First-principles data

We ran PBEsol on MnBAsO (Pmc2_1) and found that its formation energy is -0.7 eV/atom.